Calculated properties

Calculations on Li4HF3 (Pm-3m) with DFT-PBEsol yield a formation energy of -2.33 eV per atom.
With r²SCAN+rVV10, we obtain for MnKOSe (P4/nmm) (remark: not the ground state; doubtful: it includes the strain energy of another functional's geometry) a formation energy of -1.04 eV per atom.
Calculations on Sn3V3C4Ge2 (Pmm2) with BEEF-vdW yield a formation energy of 0.46 eV per atom.
Calculations on ordered Cs0.5K0.5GeAs (P3m1) with PET-OMat-S (machine-learned potential) yield a formation energy of -0.29 eV per atom.
Calculations on Ge2SSe (R3m) with DFT (LDA) yield a formation energy of -0.24 eV per atom.
Calculations on BiPd6Pb (P4/mmm) with rSCAN (remark: doubtful: it includes the strain energy of another functional's geometry) yield a formation energy of -0.29 eV per atom.
With PET-OMat-S (machine-learned potential), we obtain for Ca3TiN3 (Cmcm) a formation energy of -1.10 eV per atom.
With SCAN+rVV10, we obtain for Ir3Si (Fm-3m) a formation energy of 0.31 eV per atom. In experiments on Ir3Si (I4/mcm), the formation enthalpy is -36.7 kcal/mol, or -0.398 eV/atom (298 K).
With DFT (LDA), we obtain for Al2Fe6N (P4/mmm) (remark: doubtful: it includes the strain energy of another functional's geometry) a formation energy of -0.37 eV per atom.
Calculations on GaHf4Se8 (F-43m) with DFT-PBEsol yield a formation energy of -1.16 eV per atom.
Calculations on Co6VGe6 (P6/mmm) with DFT-r2SCAN yield a formation energy of -0.07 eV per atom.
With PET-OMat-S (machine-learned potential), we obtain for NbAg3S3Se (R3m) a formation energy of -0.48 eV per atom.
Calculations on CoFeMn2N4 (I-4) with DFT-PBEsol yield a formation energy of -0.34 eV per atom.
With SevenNet-l3i5 (machine-learned potential), we obtain for Cr4UC4 (I4/m) a formation energy of -0.27 eV per atom.
With PET-MAD-S 1.6 (machine-learned potential), we obtain for Rh4Zn3As (I4/mmm) a formation energy of -0.48 eV per atom.
With WC, we obtain for ordered Ti2PdSi1.5Ge0.5 (Amm2) (remark: doubtful: it includes the strain energy of another functional's geometry) a formation energy of -0.79 eV per atom.